Calculated properties

amorphous TiO2 surface bearing 4.1 OH groups per nm², reaction [C4H9S]* + Ru(tmm)(CO)3 → [C4H9S]Ru(tmm)(CO)2* + CO (Ru(tmm)(CO)3 = tricarbonyl(trimethylenemethane)ruthenium) at a full inhibitor layer of butanethiol (bound by BuSH + OH* → C4H9S* + H2O; 2.7 per nm²), less one molecule per cell,, 1.46 nm² supercell by ωB97M-V//r2SCAN+rVV10 (remark: not checked against measurements; one patch of a glass that a learned potential made) => reaction energy to the adsorbed products, relative to the separated reactants -0.26 eV, reaction energy to the fully separated products, referenced to the separated reactants -0.06 eV
low-density amorphous InGaZnO4 (4.75 g/cm³), O atom (bonded to 3 In; 3.05 Å from the defect) at interstitial H (charge +1; as a hydroxyl; nearest metals Zn at 2.4 Å, Ga at 2.5 Å, Ga at 2.6 Å, In at 2.8 Å and In at 3.0 Å) by r²SCAN (remark: not checked against measurements; a learned potential made the glass; includes a lasting rearrangement of the glass; without the cell's charged background, about 0.2 eV higher per unit of positive charge; with the core hole its sign may differ) => initial-state O 1s core-level binding energy shift relative to the O average in the defect-free film 0.29 eV, initial-state oxygen 1s core-electron binding energy minus that of the same atom without the defect 0.48 eV
the gas-phase dissociative electron attachment e⁻ + SiHMeCl2 → SiHMeCl⁻ + Cl by ωB97M-V//ωB97X-D3(BJ) (remark: not checked against measurements) => thermochemical threshold at 0 K 3.20 eV
Fe2 cluster adsorbed on monolayer MoS2, putative global minimum, unreacted with the surface by rev-vdW-DF2 (remark: the same calculation in r2SCAN+rVV10 missed its lab check; rests on an intact structure that is metastable against reacting with the surface; a cluster changed between flat and heaped in this method) => −E_form per atom of the adsorbed cluster, relative to isolated adatoms (positive = stable) 0.28 eV, detachment energy of one atom to an isolated adatom 0.55 eV, E/atom above the bulk metal 2.47 eV, mean adsorption energy per atom relative to free atoms (positive = exothermic) 2.56 eV
Si⁻ + SiCl3 channel in DEA to Si(SiCl3) in the gas phase by B2GP-PLYP-D3(BJ)//ωB97X-D3(BJ) (remark: not checked against measurements) => thermochemical threshold at 0 K 1.44 eV
the third transition state in the aqueous cleavage of the Ge-O bond of GeF3-OSiH3 (a cluster model of SiGe's oxide) by HF2⁻, 3 further explicit waters, etchant at 1 mol/L, associative path; at this point: H transfer by ωB97M-V/SMD//B3LYP-D4 => Wiberg bond index (WBI) for the Ge-O bond to the departing group 0.46, intrinsic atomic orbital partial charge on the central germanium atom 1.87 e, IAO atomic charge on the departing O atom -0.88 e
AlN(10-10), with one NH2 on each top Al and one H on each top N, band of the antisymmetric Si-C stretch of CH3 bonded to Si (mixed with the rock of CH3 bonded to Si; one mode per cell) at the reacting site after the step N-H* + SiMe3(NMe2) → N-SiMe3* + HNMe2, 0.9 nm² cell by rev-vdW-DF2 (remark: not checked against measurements; the product may have lower forms) => out-of-plane IR intensity per cell 0.8 km/mol
third transition state in the aqueous cleavage of the B-O bond of B(OH)2-OSi(OH)3 (a cluster model of borosilicate glass) by HF with H3O⁺, 3 further explicit waters, etchant at 1 mol/L, its parts already together, associative path; at this point: B-O breaks and 2 H transfers by B3LYP-D4/C-PCM => B–O(leaving group) distance 1.956 Å, imag. freq. (abs. value) 207 1/cm
the gas-phase dissociation SnCl2(OH)2 → SnCl2(OH) + OH by ωB97M-V//ωB97X-D3(BJ) (remark: not checked against measurements) => BDE at 0 K 3.64 eV
polar orthorhombic (Pca21) HfO2 with Mg on 6.25% of the cation sites and Ta on 12.5% of the cation sites, stress-free, one quasi-random Hf26Ta4Mg2O64 cell by GGA-PBEsol (remark: not checked against measurements) => computed bandgap (counting any defect levels) 3.47 eV
amorphous Ga-Zn-O with Ga:Zn = 1:1, Zn atom (neighbours O at 1.90, 1.91, 2.05 and 2.07 Å; nearest metal Ga at 2.81 Å; 2.26 Å from the defect) at an O vacancy (charge +1; the missing O was bonded to 1 Ga and 2 Zn; nearest metals Ga at 1.6 Å, Zn at 1.8 Å, Zn at 2.3 Å, Ga at 3.1 Å and Ga at 3.5 Å) by LAK on r2SCAN geometries (remark: a learned potential made the glass; this form is never the stable one in HSE06) => integrated s spin density within the atom's PAW sphere -0.003 electrons, α minus β p-electron population in the atom's PAW sphere -0.002 electrons, l = 2 spin population in the atom's PAW augmentation sphere 0.009 electrons
Al (space group Fm-3m), free-standing 0.45 nm diameter [100] nanowire, 4 atoms per repeat by PBEsol on rescaled r2SCAN geometries (remark: this method missed its lab check on elements' work functions; run without spin, though it may be magnetic) => work function 4.19 eV
organosilicate glass (SiCOH) with one methyl group to each Si (modelled as Si22C22O33H66), one Ne atom by r2SCAN on r2SCAN+rVV10 geometries (remark: not checked against measurements; the glass is a bond-switching model; in some cells the gas only turns or shifts at the saddle, or what the saddle joins is unconfirmed, or the barrier is only a lower bound for its path, or one of the path's saddles is unconfirmed, so the barrier may be too low) => median percolation barrier for permeation through 5 glass cells, each measured from the free gas 0.21 eV, median diffusion activation energy E_D (5 cells, maximum along the most favourable pathway through the glass, measured from the most stable site) 0.26 eV
beta-Ga2O3 (space group C2/m), N on O's site next to a vacancy of O, charge +2, spin 1/2, on the O site with 4 Ga at a mean 2.01 Å and the O site with 3 Ga at a mean 1.87 Å, about C1 symmetry, nucleus: Ga with 6 O at 1.92 to 2.09 Å, 3.43 Å from the atom with the most spin by DD-PBE0 on HSE06 geometries (remark: the isotropic part lacks core polarization) => isotropic hyperfine parameter a(⁶⁹Ga) -5.99 MHz, ⁶⁹Ga anisotropic hyperfine parameter b (A∥ = a + 2b) 0.39 MHz
B_Si substitutional defect at the (011) twin boundary in C54-type TiSi2, most stable site, one solute atom per 1.13 nm², with a the shortest axis and c the longest by r²SCAN => nearest Si neighbor distance of the B solute 2.07 Å, nearest Ti neighbor distance of the B solute 2.42 Å, QTAIM charge of the B solute -1.16 e, B solute Voronoi volume 12.7 Å³
TiO2:Y (rutile, 2 Y_Ti + 1 V_O in 8 f.u.), most stable configuration found, (001)-oriented film, 0% in-plane biaxial strain, Imm2 symmetry, axes of the ideal rutile cell (a ≤ b) by PBEsol on r2SCAN+rVV10 geometries (remark: this method missed its lab check) => high-frequency dielectric constant along a 5.34, ion-clamped dielectric constant along b 5.34, clamped-ion dielectric constant in the c direction 5.90
gaseous HfCpBr2, name: dibromo(cyclopentadienyl)hafnium by PBE0-D3(BJ)//ωB97X-D3(BJ) (remark: not checked against measurements; a ground state's spin is unsure) => EA (adiabatic) 0.77 eV, anion vertical electron detachment energy (VEDE) 0.92 eV
unsupported (001) nanosheet comprising 6 cationic layers of orthorhombic Pca21-ZrO2, polar axis c, with 1 × (O added as a peroxide) on each face per 27 Å² cell, faces named by its polarization as cut by r2SCAN+rVV10 (remark: not checked against measurements; the film left that phase as it relaxed, and what it became depends on the search) => surface excess energy per unit area relative to the parent crystal and gaseous O2 at 0 K, averaged over both sides 1.773 J/m², E − E_ref (ref.: bulk monoclinic P21/c with isolated O2 at 0 K) 527.0 meV per cation, vacuum-level shift on going from the negatively to the positively polarised face -0.12 eV
W at the Σ7 (21-30)[0001] symmetric tilt grain boundary in hcp Ru, 1.64 solute atoms per nm² by RPBE (remark: the same calculation in r2SCAN missed its lab check) => segregation energy at the most favorable segregation site, referenced to the lowest-energy bulk Ru site (negative means segregation is favorable) -0.30 eV
gas-phase reaction Al(CH3)2Cp → Al(CH2)Cp + CH4 by ωB97M-V//PBE0-D3(BJ) (remark: this method missed its lab check on main-group barriers) => Eyring activation enthalpy at 298 K (single step) 310.7 kJ/mol
adsorption system of Cl2 on hydroxylated Y2O3(111) (bixbyite), 3.1 bridging OH nm^-2, coverage 0.52 × 10¹⁴ cm⁻², molecular state by r2SCAN+rVV10 (remark: partly dissociated, with a bond stretched by over 18%) => net QTAIM charge of the adsorbate -0.54 e, vacuum-level change caused by the adsorbate 0.83 eV
amorphous oxide with a metal composition of In:Ga:Zn = 1:2:1, Ga atom (bonded to 5 O; 2.62 Å from the defect) at interstitial H (charge -1; as a hydroxyl; nearest metals Ga at 2.5 Å, Ga at 2.6 Å, Ga at 2.6 Å, Ga at 2.6 Å and In at 2.6 Å) by HSE06 on r2SCAN geometries (remark: such values missed their lab check; a learned potential made the glass; metals trap two of the electrons, and in HSE06 such forms are almost never as stable as charge +1) => ⁷¹Ga QCC (C_Q) 19.8 MHz
anti-CdI2-type Ti2O (space group P-3m1), r2SCAN structure by GGA-PBEsol => ballistic-limit conductance per cross-sectional area, current crossing the (0001) plane 0.598 ×10¹⁵ S/m², ballistic-limit conductance per cross-sectional area, current crossing the (10-10) plane 0.396 ×10¹⁵ S/m², ballistic-limit conductance per cross-sectional area, current crossing the (11-20) plane 0.385 ×10¹⁵ S/m², ballistic-limit conductance per cross-sectional area, current crossing the (10-11) plane 0.433 ×10¹⁵ S/m²
Al2O3 (amorphous, bare surface), MoF6 adsorbed, 1.11 nm² supercell by r2SCAN+rVV10 (remark: one patch of a glass that a learned potential made; the adsorbed molecule has a nearly broken bond) => shortest F–Al distance between the molecule and the surface (F in the molecule, Al in the surface) 1.73 Å, shortest Mo–O distance between the molecule and the surface (Mo in the molecule, O in the surface) 1.90 Å, largest Mo-F bond stretch on adsorption 22 %, net Bader charge of the adsorbed molecule -0.51 e
gaseous TaCl4, name: tantalum tetrachloride by B2GP-PLYP-D3(BJ)//ωB97X-D3(BJ) (remark: not checked against measurements) => VIE 7.47 eV, IE_ad 7.02 eV, VEA 1.45 eV
the gas-phase addition WOCl4 + BH3 → WH(BH2O)Cl4 by ωB97M-V//ωB97X-D3(BJ) (remark: not checked against measurements; a species has a lower, rearranged form) => enthalpy of reaction at 298 K -28.4 kJ/mol, reaction Gibbs energy Δ_rG at 100 °C and 1 bar 15.0 kJ/mol, reaction Gibbs energy Δ_rG at 200 °C and 1 bar 27.5 kJ/mol, reaction Gibbs energy Δ_rG at 300 °C and 1 bar 40.1 kJ/mol, reaction Gibbs energy Δ_rG at 400 °C and 1 bar 52.5 kJ/mol
gas-phase dissociation HfF3(NMe2) → HfF2(NMe2) + F by ωB97M-V//ωB97X-D3(BJ) (remark: not checked against measurements) => BDE at 0 K 6.90 eV
rock-salt lutetium monosulfide (space group Fm-3m), crystal structure from r2SCAN by HSE => product of bulk resistivity and electron mean free path, ρ₀λ, for constant mean free path 9.40 ×10⁻¹⁶ Ω m²
outward carbon transport at the (100)-oriented iridium surface, areal density 1.7 C atoms/nm², from the strongest binding site no more than 2.15 Å below the surface to the strongest one on it by r2SCAN+rVV10 on rescaled rev-vdW-DF2 geometries (remark: the real surface reconstructs, unlike this one) => effective barrier for the overall process, ZPE not included 0.07 eV
InN (indium(III) nitride) (space group P63mc), shear displacement of 1/3[1-100] across the (0001) slip plane, glide set, n = 10×10²⁰ cm⁻³ by HSE06 on r2SCAN geometries (remark: not checked against measurements; the cell has little or no gap) => unstable stacking-fault energy, relaxed only along the normal 1443 mJ/m², γ-surface energy at the full slip vector, atoms relaxed only perpendicular to the slip plane 85.4 mJ/m²
decomposition of adsorbed CH2CH to adsorbed CH2 and adsorbed CH on Al/Rh-terminated RhAl(110) by rev-vdW-DF2 (remark: this method missed its lab check; the saddle has no imaginary mode on a rigid slab) => forward activation barrier from the adsorbed reactant 1.59 eV
fluorine-doped silicate glass (SiOF) with 7 at% F (Si36F8O68 supercell), reaction Si-F + HBr → Si-Br + HF of one molecule with one Si-F bond, at one 1.59 Å Si–F bond selected for a low transition-state energy, attacked Si coordinated by 1 F and 3 O, leaving F by 1 Si by rev-vdW-DF2 on r2SCAN+rVV10 geometries (remark: not checked against measurements; the glass is a bond-switching model) => pre-reactive complex energy relative to the separated reactants (free molecule and empty glass) -0.19 eV